Simulation summary

The reaction Ru(tmm)(CO)3 → Ru(tmm)(CO)2* + CO (Ru(tmm)(CO)3 = tricarbonyl(trimethylenemethane)ruthenium) on a-Si<sub>3</sub>N<sub>4</sub> with 4.3 NH<sub>2</sub>/nm² and 4.3 NH/nm² (simulation cell cross-section 1.16 nm²) was studied in rev-vdW-DF2//r²SCAN+rVV10 (remark: r2SCAN+rVV10 missed its lab check on barriers; its edge-sharing tetrahedra may be unusually reactive; one patch of a glass that a learned potential made; the slab has a lower form), where its activation energy from the adsorbed state equals 1.56 eV and its ΔE<sub>TS</sub> (vs. separated reactants) equals 0.98 eV.

The etch step (*O)3Si(CH3) + HF(g) + H2O(g) → (*O)2SiF(CH3) + *OH + H2O(g) (HF breaking the Si-O back bond, with H2O as the proton's relay) on a-SiO<sub>2</sub> surface at a coverage of 4.1 Si-CH<sub>3</sub> nm⁻² (reaction site: Si, initial bonds to O: 1.62, 1.64 and 1.67 Å, to C: 1.85 Å, bond broken: 1.62 Å, cell area: 1.45 nm²) was studied in HSE06-D3(BJ)//r²SCAN+rVV10 with a ωB97M-V cluster correction (remark: r2SCAN+rVV10 missed its lab check on barriers; may include the release of crowding strain; one patch of a glass that a learned potential made; one site of one small amorphous model), where its activation barrier relative to the adsorbed reactants equals 1.01 eV, its transition state energy E<sub>TS</sub> referenced to the free reactants equals 0.01 eV and its reverse activation energy relative to the adsorbed products equals 0.61 eV.

Within HSE06-D3(BJ)//r²SCAN+rVV10 with a ωB97M-V cluster correction, the etch step (*Si)Si(OH)3 + H2O(g) → *SiH + Si(OH)4(g) (H2O breaking the last Si-Si back bond; once the site has reacted with 2 H2O) on H-Si(111) surface with each top Si atom singly terminated (supercell cross-section 1.15 nm²) (remark: r2SCAN+rVV10 missed its lab check on barriers) is found to have an activation barrier relative to the adsorbed reactants of 1.40 eV and a transition state energy E<sub>TS</sub> referenced to the free reactants of 0.94 eV.

The etch step (*Ge)(*GeH)(*Si)SiH + H2O(g) → (*GeH)(*Si)SiH(OH) + *GeH (H2O breaking the Si-Ge back bond) on H-terminated Si<sub>0.5</sub>Ge<sub>0.5</sub>(100)-(2×1) with one H per dimer atom (central Si, starting bonds to H/Si/Ge/Ge = 1.49/2.36/2.40/2.45 Å, dissociation of the 2.40 Å bond, 1.22 nm² per cell) was studied in rev-vdW-DF2//r²SCAN+rVV10 (remark: r2SCAN+rVV10 missed its lab check on barriers; one random arrangement of the alloy), where its activation barrier relative to the adsorbed reactants equals 1.32 eV, its transition state energy E<sub>TS</sub> referenced to the free reactants equals 1.10 eV, its reverse barrier height equals 0.95 eV and its ΔE‡_overall (maximum of E<sub>j</sub> − E<sub>i</sub> with state j after state i) equals 1.32 eV.